DFT results

We ran r2SCAN+rVV10 on Cu(111) on BaWO4(101) (scheelite structure) and found that its interfacial separation is 2.46 angstrom.

When the NaScO2(10-11) (R-3m)/YCuS2(100) (Pnma) interface, fit 2 is calculated with r2SCAN+rVV10 with HSE06 band edges, the valence-band edge of NaScO2 above that of YCuS2 is -1.93 eV and the conduction-band edge of NaScO2 above that of YCuS2 is 1.20 eV.

When Pm2YSi2 (space group No. 127) is calculated with r²SCAN, the E_form is -0.78 eV per atom.

When the Mg(0001) (P6_3/mmc)/YPd3(111) (Pm-3m) interface is calculated with r2SCAN+rVV10, the interfacial work of separation is 2.47 J/m², the shortest interatomic distance across the interface is 2.54 angstrom and the work function of Mg minus that of YPd3 is -0.248 eV.

When the IrO2(100) (P4_2/mnm)/BaTe3(100) (P-42_1m) interface is calculated with r2SCAN+rVV10 (remark: this method failed a lab check: work of separation), the interfacial work of separation is 1.43 J/m².

We ran r2SCAN+rVV10 on Fm-3m LiCl(100) on Pm-3m TlCl(100) and found that its interfacial work of separation is 0.145 J/m², its shortest interatomic distance across the interface is 3.39 angstrom and its interface dipole is 0.137 eV.

When the Pd(111)/Ta2O5(100) interface is calculated with r2SCAN+rVV10 with HSE06 band edges, the n-type barrier height is 1.18 eV.

We ran r2SCAN+rVV10 on the Al(111) (Fm-3m)/Zn2PN3(100) (Cmc2_1) interface and found that its shortest interatomic distance across the interface is 1.97 angstrom and its interface dipole is 0.776 eV.